{"compound": "a-SiO2 (4.1 OH/nm²)", "system": "reaction O-H* + O-P(NMe2)2* → (O)2P(NMe2)* + HNMe2 (later ligand exchange; following O-H* + P(NMe2)3 → O-P(NMe2)2* + HNMe2; the grafted P is bonded to one O of the surface), 1.45 nm² cell", "method": "transition-state theory on HSE06-D3(BJ)//r2SCAN+rVV10", "remark": "r2SCAN+rVV10 missed its lab check on barriers; a lower path may exist; one patch of a glass that a learned potential made", "log10 of the rate constant of crossing the barrier in s⁻¹ (100 °C)": -4.9, "log10 of the rate constant of crossing the barrier in s⁻¹ (200 °C)": -0.9, "log10 of the rate constant of crossing the barrier in s⁻¹ (300 °C)": 1.7, "log10 of the rate constant of crossing the barrier in s⁻¹ (400 °C)": 3.5}